First-principles data

compound, space group, system, functional, remark, result
orthorhombic Rh2Cu3Pt3, C222, -, r2SCAN, -, ρ 14.95 g/cc; average nearest-neighbor distance ⟨dNN⟩ 2.653 Å; cell length a 5.372 Å; cell length b 7.554 Å; cell parameter along the c axis 5.375 Å; mean Cu-site bond distance (CN = 12) 2.679 Å
rhombohedral Ta2WCo9, R3m, -, r2SCAN, -, density of states N(E) averaged over approximately EF ± 0.4 eV 0.825 states/eV per atom
tetragonal SrMg2Ir4Si4, I-42m, 5 GPa, PBEsol, -, density of states N(E) averaged over approximately EF ± 0.4 eV 0.367 states/eV per atom
Hg4ZnSeTe4, R3m, -1% uniaxial strain along [0001], PET-OMat-S (machine-learned potential), -, atomic volume 34.0 Å^3/atom
RbRhS2, R3m, -, HSEsol+SOC, -, calculated E_gap 2.18 eV
rhombohedral YRhH6, R-3m, -1% uniaxial strain parallel to [0001], MS2, -, calculated smallest direct gap 2.709 eV
orthorhombic MgSnHfO4, Imma, -, r2SCAN, -, ρ 6.588 g/cc; average nearest-neighbor distance ⟨dNN⟩ 2.093 Å; cell length a 6.250 Å; cell length b 7.060 Å; cell parameter along the c axis 8.808 Å; mean Sn-site bond distance (CN = 4) 2.302 Å
rhombohedral NaLiGeTeO6, R3, +1% (0001) biaxial strain, HSE06, -, cell length a 5.108 Å; cell parameter along the c axis 15.93 Å; ρ 4.514 g/cc; average nearest-neighbor distance ⟨dNN⟩ 1.948 Å; shortest Li nearest-neighbour distance 1.952 Å; d_max from Li to its first coordination shell 1.952 Å
rhombohedral SrAl2ZrO6, R32, -, r2SCAN+rVV10, -, E_form -3.37 eV per atom
monoclinic CoPtCu5, Cm, -1% (001) biaxial strain, vdW-DF-cx, -, total magnetic moment per atom 0.22 Bohr magnetons per atom
tetragonal Mg4In3Ge, P4/mmm, -, r2SCAN, doubtful, density of states N(E) averaged over approximately EF ± 0.2 eV 0.361 states/eV per atom
trigonal In7GaSe4S4, P3m1, -, r2SCAN+D3(BJ), -, directional harmonic mean hole mass ⟨1/mh*⟩⁻¹ 0.333 m₀
trigonal Be3Zn3Se4Te2, P3m1, -, r2SCAN, -, calculated smallest direct gap 1.474 eV
hexagonal Ti6Ge2Ta, P-62m, -, r2SCAN, -, density of states N(E) averaged over approximately EF ± 0.2 eV 0.758 states/eV per atom; GH 57.62 GPa; Hill-averaged Young's modulus 150.0 GPa; C11 214.1 GPa; C12 94.05 GPa; C13 101.6 GPa
AlBrI2, P-1, at 4 GPa, HSE06+D3, -, calculated smallest direct gap 3.645 eV
tetragonal AuCu4, I4/mmm, -, HSE12s, -, calculated E_gap 0.00 eV